First-principles data

(100)-oriented Ga1 In2 P3 surface (space group I-4m2), 6.1 Å film | DFT-r2SCAN | electron affinity 4.75 eV
RbF (space group Fm-3m), (001) surface, 5.5 Å film | DFT (LDA) | surface energy 0.23 J/m2
Co1 Ir1 (space group R-3m), neutral cobalt vacancy (VCo), under -1.5% of biaxial strain in the (0001) plane ({111} on the underlying cubic axes), 32-atom cell | DFT-PBE (remark: not the ground state) | density of states within about 0.4 eV of the Fermi level 1.419 states/eV per atom | spin polarisation near the Fermi level -13.64 % | net spin moment of the cell 24.32 μB | largest spin moment on one atom 1.536 μB
monoclinic AlNbO4 (space group C2/m), (100) surface, 5.8 Å film | DFT-PBE | ionization energy 7.71 eV
Bi1 I2 S2 Sb1 (space group Pmc2_1), germanium on the bismuth site (GeBi), 1 in 4 | DFT (LDA) (remark: doubtful: it includes the strain energy of another functional's geometry) | substitution energy 0.94 eV
(11-20)-oriented In1 N3 Sc1 Y1 surface (space group P3m1), 10.0 Å film | DFT-r2SCAN (remark: doubtful: it includes the strain energy of another functional's geometry) | surface energy 2.17 J/m2
ordered Mg0.5Zn0.5 (space group C2/m) | DFT-PBE | lattice constant a 10.32 Å | lattice constant b 3.054 Å | lattice constant c 4.917 Å | density 4.081 g/cm³ | mean distance to the nearest neighbour 2.789 Å | β of the conventional cell 109.6 °
CaBGeP, (100) film, about 8 Å thick (on the ordered crystal's own axes), with Zr for the outermost Ge | DFT-PBEsol | electron affinity 3.03 eV
ordered Hf0.5Ti0.5O2 (space group Pc) | DFT-r2SCAN | calculated band gap 3.35 eV; vs lab value: Hf0.5Ti0.5O2 (orthorhombic, Pbcn): optical gap 3.42 eV (film, annealed, indirect allowed transition, XPS Hf:Ti 0.38:0.62, optical absorption)
(001)-oriented Al5 Cu1 surface (space group P2/m), 6.7 Å film | DFT (LDA) | density of states within about 0.2 eV of the Fermi level 0.525 states/eV per atom
Bi2SSeTe (space group R3m), sheet, 1 layer | DFT-r2SCAN | calculated band gap 1.26 eV
TiZrO4 (space group I-4m2) | PET-OMat-S (machine-learned potential) | volume 13.1 Å³/atom